First-principles data

According to WC, orthorhombic Nb$_2$PtPd$_3$ (Pmm2) has a calculated band gap E$_g$ of 0.00 eV.
At the HSEsol level, Sc2Ni2Ge3 (Cmcm) (-1.5% biaxial strain in the (001) plane) shows a calculated band gap E$_g$ of 0.00 eV.